DFT results

formula; symmetry; case; method; remark; result
zinc-blende InP; F-43m; +1.8% shear strain between [001] and [110]; MACE-MPA-0 (machine-learned potential); -; "strain energy 1.047 meV per atom; τ 0.696 GPa"
Al4GaN5; Immm; -3.6% biaxial strain in the (001) plane, other dimensions held; PET-OMAD-S+D3(BJ) (machine-learned potential); -; "strain energy 49.97 meV per atom; mean biaxial stress (tension positive) -29.13 GPa"
BeZn3S4; P-43m; uniaxial strain ε = +0.8% along [001]; DFT (PBEsol); -; "strain energy 0.224 meV per atom; axial stress under uniaxial loading (tensile positive) 0.577 GPa"
tellurium disulfide; C2; (100) plane strained biaxially by +2.4%; r2SCAN+D3(BJ); -; "strain energy 4.757 meV per atom; mean biaxial stress (tension positive) 1.199 GPa"
orthorhombic silicon(IV) sulfide; -; shear strain of +3.6% between the [100] and [010] directions; r2SCAN+D3(BJ); -; "strain energy 1.108 meV per atom; τ 0.410 GPa"
ScAl2N3; I-4m2; uniaxial strain ε = +1% along [001]; DFT (PBEsol); -; "strain energy 0.482 meV per atom; axial stress under uniaxial loading (tensile positive) 1.379 GPa"
ZnGa2SeSTe2; P1; -3% biaxial strain in the (100) plane; DFT-LDA; -; "strain energy 12.08 meV per atom; mean biaxial stress (tension positive) -2.649 GPa"
tetragonal AGS; -; uniaxial strain ε = +2.4% along [110]; AM05; -; "strain energy 2.556 meV per atom; axial stress under uniaxial loading (tensile positive) 1.640 GPa"
LiScC; F-43m; uniaxial strain ε = -1% along [111]; r2SCAN meta-GGA; -; "strain energy 0.551 meV per atom; axial stress under uniaxial loading (tensile positive) -1.296 GPa"
YSc3In2N6; P3m1; (10-10) plane strained biaxially by +4.5%; DFT (PBEsol); -; "strain energy 55.71 meV per atom; mean biaxial stress (tension positive) 14.92 GPa"
SrMoF6; P312; +1.6% equibiaxial strain in (11-20), other strain components zero; HSE06 hybrid DFT; doubtful: the cells may differ in a second way, such as a distortion that only some of them made, so their differences needn't come from the stated change; "strain energy 1.619 meV per atom; mean biaxial stress (tension positive) 1.193 GPa"
RbBrF2; R-3m; (0001) plane strained biaxially by -0.75%; r2SCAN+D3(BJ); -; "strain energy 0.164 meV per atom; mean biaxial stress (tension positive) -0.130 GPa"